DFT results

lanthanum nickel silicide LaNi4Si2 in I4/mcm, no. 140, (101) surface, 10.3 Å thick film by DFT-LDA (remark: doubtful: it includes the strain energy of another functional's geometry) => specific surface energy 2.0 J/m²
Au-Cu-Sn compound Au2Cu2Sn in P4/mbm, no. 127, (100) surface, 13.8 Å thick film by DFT (PBEsol) => specific surface energy 1.1 J/m²
Ag-Al compound Ag2Al in C2/c, no. 15, (100) surface, 14.2 Å thick film by hybrid DFT (HSE06) (remark: doubtful: it includes the strain energy of another functional's geometry) => specific surface energy 1.0 J/m²
Al2GaP2As in Imm2, (010) surface, 7.8 Å film by SevenNet-0+D3(BJ) (machine-learned potential) => specific surface energy 1.0 J/m²
barium rhodium palladium antimonide BaRhPdSb2 in P4/nmm, no. 129, (100) surface, 4.7 Å thick film by r²SCAN+D3(BJ)+SOC (remark: doubtful: it includes the strain energy of another functional's geometry) => specific surface energy 0.8 J/m²
yttrium hafnium nitride YHf2N3 in P-3m1, no. 164, (11-20) surface, 6.5 Å thick film by DFT (PBEsol) => specific surface energy 2.8 J/m²
Ti-V-W compound TiVW in P4/nmm, no. 129, (100) surface, 10.8 Å thick film by DFT (r2SCAN) => specific surface energy 2.6 J/m²
manganese rhodium antimonide Mn2Rh3Sb in P-3m1, no. 164, (11-20) surface, 8.7 Å thick film by DFT (PBEsol) => specific surface energy 1.6 J/m²
MgRuCoGe in F-43m, (110) surface, 6.3 Å film by DFT (r2SCAN) (remark: doubtful: the cells may be in different spin or electronic states, so their differences needn't come from the stated change) => specific surface energy 1.5 J/m²
Mg-Cu-Ga compound MgCu3Ga2 in P6_3/mmc, no. 194, (10-10) surface, 7.2 Å thick film by r²SCAN+rVV10 (remark: doubtful: it includes the strain energy of another functional's geometry) => specific surface energy 1.6 J/m²
Fe3Ni4 in Immm, (001) surface, 8.7 Å film by DFT (PBEsol) => specific surface energy 2.8 J/m²
Ba-Pt-Al compound BaPtAl2 in Cmcm, no. 63, (001) surface, 3.7 Å thick film by DFT (PBEsol) => specific surface energy 1.1 J/m²
Co-Pt-Ni compound Co4PtNi8 in C2/m, no. 12, (001) surface, 10.2 Å thick film by DFT (r2SCAN) => specific surface energy 2.7 J/m²
YNiIn in P-62m, (10-10) surface, 12.7 Å film by hybrid DFT (HSE06) (remark: doubtful: it includes the strain energy of another functional's geometry) => specific surface energy 1.5 J/m²
lithium iron aluminum oxide LiFeAl2O6 in C2/m, no. 12, (010) surface, 12.6 Å thick film by DFT (r2SCAN) (remark: not the ground state) => specific surface energy 1.6 J/m²
cesium beryllium oxide Cs2BeO2 in C2/m, no. 12, (010) surface, 11.7 Å thick film by hybrid DFT (HSE06) => specific surface energy 0.1 J/m²
barium silicide BaSi2 in P6/mmm, no. 191, (10-11) surface, 14.5 Å thick film by r²SCAN+SOC (remark: doubtful: the reference from which the result counts may be unsound) => specific surface energy 0.4 J/m²
La-Ni-Au compound LaNiAu2 in Cmcm, no. 63, (001) surface, 15.0 Å thick film by hybrid DFT (HSE06) (remark: doubtful: it includes the strain energy of another functional's geometry) => specific surface energy 1.1 J/m²
Mg-Ag-Bi compound Mg4Ag5Bi in P4/mmm, no. 123, (110) surface, 4.8 Å thick film by r²SCAN+D4+SOC (remark: doubtful: it includes the strain energy of another functional's geometry) => specific surface energy 0.8 J/m²
zirconium osmium arsenide ZrOsAs in P-62m, no. 189, (10-10) surface, 5.7 Å thick film by hybrid DFT (HSE06) (remark: doubtful: it includes the strain energy of another functional's geometry) => specific surface energy 2.3 J/m²
Rh-In-Sn compound Rh2In2Sn in P4/mbm, no. 127, (100) surface, 10.6 Å thick film by DFT (r2SCAN) => specific surface energy 1.2 J/m²
Pb4SnSe2Te3(010) slab in Cm, no. 8, 4.4 Å thick film by DFT (PBEsol) => specific surface energy 0.3 J/m²
YNiCuSi2 in I-4m2, (100) surface, 9.8 Å film by DFT (r2SCAN) => specific surface energy 1.9 J/m²
RbBa2TaO5 in Immm, (100) surface, 4.0 Å film by hybrid DFT (HSE06) => specific surface energy 0.4 J/m²
distorted perovskite SrHfS3(100) slab, 7.0 Å thick film by hybrid DFT (HSE06) => specific surface energy 0.6 J/m²
Sc4FeGa3 in P4/mmm, (110) surface, 4.5 Å film by r²SCAN+rVV10 (remark: doubtful: it includes the strain energy of another functional's geometry) => specific surface energy 1.5 J/m²
hafnium titanium molybdenum nitride HfTi2MoN4 in P-3m1, no. 164, (11-20) surface, 4.4 Å thick film by optB88-vdW (remark: doubtful: it includes the strain energy of another functional's geometry) => specific surface energy 2.7 J/m²
Y-Ni-Ga-Al compound YNi4GaAl2 in R-3m, no. 166, (11-20) surface, 10.0 Å thick film by optPBE-vdW (remark: doubtful: it includes the strain energy of another functional's geometry) => specific surface energy 1.6 J/m²
Zr2Nb2CN3(11-20) slab in R3m, no. 160, 7.9 Å thick film by DFT (r2SCAN) => specific surface energy 2.7 J/m²
ThRh2B2C(100) slab in I4/mmm, no. 139, 3.8 Å thick film by r²SCAN+SOC (remark: doubtful: it includes the strain energy of another functional's geometry) => specific surface energy 2.1 J/m²
V-Ir compound VIr3 in P6_3/mmc, no. 194, (0001) surface, 4.3 Å thick film by DFT (r2SCAN) => specific surface energy 2.7 J/m²
Co-Pd-Ni compound Co2Pd2Ni3 in Imm2, no. 44, (100) surface, 5.1 Å thick film by EAM (force field) => specific surface energy 1.9 J/m²